DFT results

Crystal; System; Functional; Remark; Log10 of the net rate per site in s⁻¹, ignoring competing reactions (150 °C); Log10 of the net rate per site in s⁻¹, ignoring competing reactions (250 °C); Log10 of the net rate per site in s⁻¹, ignoring competing reactions (350 °C)
amorphous SiO2 with 4.1 OH per 100 Å² of surface; "reaction O-[C3H9Si]* + SiH(NMe2)3 → O-SiH(NMe2)2* + [C3H9Si]NMe2 (SiH(NMe2)3 = tris(dimethylamino)silane) at a full inhibitor layer of (dimethylamino)trimethylsilane (bound by SiMe3(NMe2) + H* → SiC3H9* + C2H7N; 2.8 per nm²), less one molecule per cell,, 1.45 nm² surface unit cell, gas-phase pressure of 10 Pa"; transition-state theory on optB88-vdW//r2SCAN+rVV10; "not checked against measurements; one patch of a glass that a learned potential made; the slab has a lower form; with estimated vibrations"; -22.4; -18.7; -16.2